Ge (germanium), migration of the O interstitial, path: the lowest for long-range travel, charge 0 / HSE06 (remark: the same calculation in r2SCAN missed its lab check) / migration volume ΔVm = ∂Em/∂P: -2.8 Å^3 / rate of change of the diffusion barrier with equibiaxial tensile strain in the (001) plane, lowest value over orientations: -26 meV/% / highest slope of migration energy vs. tensile biaxial strain in the (001) plane among hop orientations: 102 meV/% / lowest (signed) strain coefficient of the migration energy among orientations, under uniaxial tension along [110]: -48 meV/% / (∂Em/∂ε)_max over orientations, uniaxial stress along [110], tension positive: 94 meV/%
gaseous Y(NCO)3, name: tris(isocyanato)yttrium / ωB97M-V without VV10//ωB97X-D3(BJ) (remark: not checked against measurements) / static isotropic electronic polarizability α_iso: 15.4 Å^3
amorphous oxide with a metal composition of In:Ga:Zn = 1:1:2, O atom (bonded to 2 In and 2 Zn; 3.24 Å from the defect) at an O vacancy (charge 0; the missing O was bonded to 1 In and 2 Zn; nearest metals Zn at 1.6 Å, Zn at 1.6 Å, In at 2.1 Å, Zn at 2.8 Å and In at 3.0 Å) / r2SCAN (remark: such values missed their lab check; a learned potential made the glass) / C_Q(¹⁷O): -2.17 MHz / electric-field-gradient (EFG) asymmetry η: 0.61
alpha-quartz silicon(IV) oxide, V_Si-Zr_Si pair, net magnetization 1 μB (q = +1), 0 μB (q = 0) / HISS (remark: the carrier changes its orbital on the way; from an extrapolated curve; such barriers missed their lab check, and real ones can be far lower) / classical barrier for hole capture at charge state 0 (configuration-coordinate diagram): 0.00 eV
beta-gallium sesquioxide, Ca_Ga-C_O pair, charge 0, spin 1/2, on the O site with 3 Ga at a mean 1.91 Å and the Ga site with 6 O at a mean 2.00 Å, about C1 symmetry, nucleus: O with 3 Ga at 1.83 to 1.99 Å, 2.71 Å from the atom with the most spin / HSE06 / ¹⁷O HFC principal value Aii (lowest in magnitude): -18.5 MHz / intermediate-magnitude principal value of the ¹⁷O hyperfine tensor: -18.9 MHz / largest-magnitude principal value of the ¹⁷O hyperfine tensor: -33.0 MHz / core contribution to the ¹⁷O Fermi contact term: 3.33 MHz
GaN (gallium mononitride), F_i-Mg_Ga pair, charge -1, spin 1/2, about Cs symmetry, nucleus: Ga with 4 N at 1.95 to 1.96 Å, 1.95 Å from the atom with the most spin, mean of 2 alike / r2SCAN on HSE06 geometries / ⁶⁹Ga nuclear quadrupole coupling eQV_zz/h: 18.1 MHz / atomic spin population (Voronoi partitioning): -0.008 electrons
rutile germanium(IV) oxide (P42/mnm), Au_Ge defect, charge 0, spin 1/2, about C2h symmetry, nucleus: O with 3 Ge at 1.88 to 1.90 Å, 4.34 Å from the atom with the most spin, mean of 2 alike / HSE06 / p-projected spin magnetization within the atom's PAW sphere: 0.004 electrons
the reaction Mo(acac)3* → Mo(CH3C(O)CC(CH3)O)(acac)2* + H* on Mo(110) precovered with 1.1 acac per nm², 1.75 nm² cell, acac: acetylacetonate / RPBE//rev-vdW-DF2 (remark: the layer rearranges into a higher form than its reference, and a lower one may exist; the search may have missed a lower arrangement of the layer) / activation energy from the adsorbed reactant: 0.34 eV / ETS − E(gas-phase reactant): -0.14 eV / change in transition-state energy from the clean surface, with both energies relative to the gas: 1.22 eV
Ir(EtCp)(CO)2 adsorbed on Ir(111) precovered with 7.4 O per nm², simulation cell of 1.61 nm² in the surface plane / r2SCAN+rVV10//rev-vdW-DF2 (remark: the same calculation in rev-vdW-DF2 missed its lab check on clean surfaces) / adsorption energy ΔE_ads (exothermic negative): -2.62 eV
oxidation in aqueous solution of the Si-Si bond in SiF2-Si on an edge of a ten-silicon-atom cage capped with H, mimicking a (100) face, by H2O2 together with NH3, 3 more explicit waters, c(etchant) = 1 mol/L, etchant preassembled, oxidation in multiple steps / ωB97M-V/C-PCM//B3LYP-D4 (remark: this method missed its lab check; the change with temperature is unreliable) / log10 k (Eyring, per bond, k in s⁻¹, 80 °C, 1 M preassociated etchant): 5.5
TiB2 (titanium diboride) (P6/mmm), Mn dissolved, element-rich limits at μi = μi(pure element) or where a vacancy formation energy reaches zero, other compounds neglected / r2SCAN (remark: this method missed its lab check; may not be converged with the cell's size; this route is in doubt) / Ti-rich equilibrium activation enthalpy of diffusion via V_Ti, with its most stable site as the zero of energy: 10.67 eV / activation energy for Ti-vacancy-mediated diffusion at equilibrium under B-rich conditions, referenced to the most stable site: 7.31 eV
excess W atom in non-crystalline Ni55W45, inserted into the largest voids, then relaxed, average over sites / r2SCAN (remark: this method missed its lab check; a learned potential made the glass; single hops understate the barrier to diffusion) / lowest single-hop migration barrier: 2.02 eV